Compound, Space group, System, Method, Isotropic ¹⁴N hyperfine coupling a [MHz], Axial ¹⁴N hyperfine coupling b (A∥ = a + 2b) [MHz], Quadrupole coupling eQVzz/h of ¹⁴N [MHz], Field-gradient asymmetry η, Net spin on the atom (in its Voronoi cell) [electrons], Net s spin on the atom (in its PAW sphere) [electrons]
wurtzite AlN, "P63mc, no. 186", "Si_Al–V_N pair, charge -1, spin 1/2, about Cs symmetry, nucleus: N with 4 Al at 1.86 to 1.93 Å, 3.52 Å from the atom with the most spin, mean of 2 alike", HSE06, 26.3, 2.35, -0.23, 0.77, 0.056, 0.009